DFT results

[r2SCAN+rVV10] Au_4 on fully CH3-terminated Si(111) (one CH3 on each top Si atom), lowest-energy structure found, unreacted with the surface (remark: this method missed its lab check; may include a change of the surface itself; rests on an intact structure that is metastable against reacting with the surface): energy per atom relative to the bulk metal = 1.82 eV, binding energy per atom against free atoms (positive if bound) = 2.00 eV, energy to split into adsorbed clusters of 2 and 2 atoms = 1.37 eV